Simulation summary

rSCAN run on KNa2Au3C6 (space group C2/m) (remark: doubtful: it includes the strain energy of another functional's geometry) finished: energy of mixing from NaAuC2 and KAuC2 in the P4/mmm structure = 16.71 meV/atom